First-principles data

Within r2SCAN meta-GGA, B1 Ho1 Ni4 (space group P6/mmm, No. 191) is found to have an ε_2 at 0.5 eV excluding the intraband (Drude) term of 79, an ε_2 at 0.75 eV excluding the intraband (Drude) term of 63, an ε_2 at 1 eV excluding the intraband (Drude) term of 45, an ε_2 at 1.25 eV excluding the intraband (Drude) term of 32, an ε_2 at 1.5 eV excluding the intraband (Drude) term of 28 and an ε_2 at 2 eV excluding the intraband (Drude) term of 26.
Within r2SCAN+rVV10, K3Ag2Cl7 (space group I4/mmm) is found to have an ε_2 at 0.5 eV excluding the intraband (Drude) term of 6.0, an ε_2 at 0.75 eV excluding the intraband (Drude) term of 8.7, an ε_2 at 1 eV excluding the intraband (Drude) term of 8.7, an ε_2 at 1.25 eV excluding the intraband (Drude) term of 4.9, an ε_2 at 1.5 eV excluding the intraband (Drude) term of 1.7 and an ε_2 at 2 eV excluding the intraband (Drude) term of 0.69.
Within r2SCAN meta-GGA, Au2 Cu1 Zn3 (space group Cmmm, No. 65) is found to have an ε_2 at 0.5 eV excluding the intraband (Drude) term of 76, an ε_2 at 0.75 eV excluding the intraband (Drude) term of 27, an ε_2 at 1 eV excluding the intraband (Drude) term of 12, an ε_2 at 1.25 eV excluding the intraband (Drude) term of 7.6, an ε_2 at 1.5 eV excluding the intraband (Drude) term of 6.7 and an ε_2 at 2 eV excluding the intraband (Drude) term of 11.
Hf6 N1 Ni2 (space group C2/m, No. 12) was studied in r2SCAN meta-GGA, where its ε_2 at 3 eV excluding the intraband (Drude) term equals 12 and its ε_2 at 5 eV excluding the intraband (Drude) term equals 8.1.
Within r2SCAN meta-GGA, B4 Ni1 Tb1 (space group I4/mmm, No. 139) is found to have an ε_2 at 3 eV excluding the intraband (Drude) term of 9.5 and an ε_2 at 5 eV excluding the intraband (Drude) term of 7.5.
Within r2SCAN meta-GGA, P1 Pt1 Sc1 (space group Pnma, No. 62) is found to have an ε_2 at 3 eV excluding the intraband (Drude) term of 16 and an ε_2 at 5 eV excluding the intraband (Drude) term of 8.3.
Within r2SCAN meta-GGA, Cu1 O1 Zr3 (space group Cmcm, No. 63) is found to have an ε_2 at 0.5 eV excluding the intraband (Drude) term of 50, an ε_2 at 0.75 eV excluding the intraband (Drude) term of 28, an ε_2 at 1 eV excluding the intraband (Drude) term of 24, an ε_2 at 1.25 eV excluding the intraband (Drude) term of 28, an ε_2 at 1.5 eV excluding the intraband (Drude) term of 27 and an ε_2 at 2 eV excluding the intraband (Drude) term of 22.
Within r2SCAN meta-GGA, Pt1 Sc2 Zn3 (space group Fmmm, No. 69) is found to have an ε_2 at 3 eV excluding the intraband (Drude) term of 9.5 and an ε_2 at 5 eV excluding the intraband (Drude) term of 9.7.
Ga1 Sb3 Ti5 (space group P6_3/mcm, No. 193) was studied in r2SCAN meta-GGA, where its ε_2 at 3 eV excluding the intraband (Drude) term equals 12 and its ε_2 at 5 eV excluding the intraband (Drude) term equals 12.
Ga1 Gd2 Ge1 (space group Amm2, No. 38) was studied in r2SCAN meta-GGA, where its ε_2 at 3 eV excluding the intraband (Drude) term equals 15 and its ε_2 at 5 eV excluding the intraband (Drude) term equals 9.1.
Ba2 Ga3 Si2 (space group C2/m, No. 12) was studied in r2SCAN meta-GGA, where its ε_2 at 0.5 eV excluding the intraband (Drude) term equals 23, its ε_2 at 0.75 eV excluding the intraband (Drude) term equals 16, its ε_2 at 1 eV excluding the intraband (Drude) term equals 18, its ε_2 at 1.25 eV excluding the intraband (Drude) term equals 19, its ε_2 at 1.5 eV excluding the intraband (Drude) term equals 19 and its ε_2 at 2 eV excluding the intraband (Drude) term equals 19.
Within r2SCAN+U, Ag1 Cu3 Ni4 O12 (space group Im-3, No. 204) is found to have an ε_2 at 3 eV excluding the intraband (Drude) term of 9.5 and an ε_2 at 5 eV excluding the intraband (Drude) term of 3.6.
Within r2SCAN meta-GGA, Al1 In1 Ni4 Zr2 (space group P-3m1, No. 164) is found to have an ε_2 at 3 eV excluding the intraband (Drude) term of 16 and an ε_2 at 5 eV excluding the intraband (Drude) term of 9.4.
Within r2SCAN meta-GGA, Ge4 Ni2 Sr1 Y1 (space group Amm2, No. 38) is found to have an ε_2 at 0.5 eV excluding the intraband (Drude) term of 49, an ε_2 at 0.75 eV excluding the intraband (Drude) term of 31, an ε_2 at 1 eV excluding the intraband (Drude) term of 22, an ε_2 at 1.25 eV excluding the intraband (Drude) term of 16, an ε_2 at 1.5 eV excluding the intraband (Drude) term of 13 and an ε_2 at 2 eV excluding the intraband (Drude) term of 13.
Within r2SCAN meta-GGA, Ag1 Al2 Sr1 (space group R3m, No. 160) is found to have an ε_2 at 0.5 eV excluding the intraband (Drude) term of 21, an ε_2 at 0.75 eV excluding the intraband (Drude) term of 14, an ε_2 at 1 eV excluding the intraband (Drude) term of 20, an ε_2 at 1.25 eV excluding the intraband (Drude) term of 34, an ε_2 at 1.5 eV excluding the intraband (Drude) term of 17 and an ε_2 at 2 eV excluding the intraband (Drude) term of 9.8.
Within r2SCAN meta-GGA, Zn15Ga (space group P-6m2) is found to have an ε_2 at 3 eV excluding the intraband (Drude) term of 13 and an ε_2 at 5 eV excluding the intraband (Drude) term of 1.7.
SrMgSn2 (space group P4/mmm) was studied in r2SCAN meta-GGA, where its ε_2 at 3 eV excluding the intraband (Drude) term equals 8.6 and its ε_2 at 5 eV excluding the intraband (Drude) term equals 4.9.
Within r2SCAN meta-GGA, Al4 Au1 Pt3 Sr2 (space group P-4m2, No. 115) is found to have an ε_2 at 0.5 eV excluding the intraband (Drude) term of 102, an ε_2 at 0.75 eV excluding the intraband (Drude) term of 59, an ε_2 at 1 eV excluding the intraband (Drude) term of 41, an ε_2 at 1.25 eV excluding the intraband (Drude) term of 28, an ε_2 at 1.5 eV excluding the intraband (Drude) term of 22 and an ε_2 at 2 eV excluding the intraband (Drude) term of 12.
Within r2SCAN+rVV10, BaPd2As (space group I41/amd) is found to have an ε_2 at 0.5 eV excluding the intraband (Drude) term of 24, an ε_2 at 0.75 eV excluding the intraband (Drude) term of 13, an ε_2 at 1 eV excluding the intraband (Drude) term of 8.3, an ε_2 at 1.25 eV excluding the intraband (Drude) term of 9.3, an ε_2 at 1.5 eV excluding the intraband (Drude) term of 17 and an ε_2 at 2 eV excluding the intraband (Drude) term of 11.
Within r2SCAN meta-GGA, Ca1 Ni2 Sb2 (space group C2/m, No. 12) is found to have an ε_2 at 0.5 eV excluding the intraband (Drude) term of 31, an ε_2 at 0.75 eV excluding the intraband (Drude) term of 15, an ε_2 at 1 eV excluding the intraband (Drude) term of 13, an ε_2 at 1.25 eV excluding the intraband (Drude) term of 18, an ε_2 at 1.5 eV excluding the intraband (Drude) term of 18 and an ε_2 at 2 eV excluding the intraband (Drude) term of 12.
Ir1 Pt1 Sn2 (space group Pmma, No. 51) was studied in r2SCAN meta-GGA, where its ε_2 at 0.5 eV excluding the intraband (Drude) term equals 30, its ε_2 at 0.75 eV excluding the intraband (Drude) term equals 18, its ε_2 at 1 eV excluding the intraband (Drude) term equals 16, its ε_2 at 1.25 eV excluding the intraband (Drude) term equals 19, its ε_2 at 1.5 eV excluding the intraband (Drude) term equals 18 and its ε_2 at 2 eV excluding the intraband (Drude) term equals 13.
Within r2SCAN meta-GGA, Hf1 Ir9 Sc2 (space group P4/mmm, No. 123) is found to have an ε_2 at 0.5 eV excluding the intraband (Drude) term of 55, an ε_2 at 0.75 eV excluding the intraband (Drude) term of 47, an ε_2 at 1 eV excluding the intraband (Drude) term of 62, an ε_2 at 1.25 eV excluding the intraband (Drude) term of 53, an ε_2 at 1.5 eV excluding the intraband (Drude) term of 27 and an ε_2 at 2 eV excluding the intraband (Drude) term of 27.
B2 Ga1 Hf2 Ru5 (space group P4/mbm, No. 127) was studied in r2SCAN meta-GGA, where its ε_2 at 3 eV excluding the intraband (Drude) term equals 20 and its ε_2 at 5 eV excluding the intraband (Drude) term equals 11.
Cu5Au (space group P4/mmm) was studied in r2SCAN meta-GGA, where its ε_2 at 3 eV excluding the intraband (Drude) term equals 6.5 and its ε_2 at 5 eV excluding the intraband (Drude) term equals 6.2.